Computed values

DFT-HSE06 predicts that cesium calcium silicide (Cs₂CaSi₄) (space group P2₁/m) has a calculated energy gap of 2.02 eV.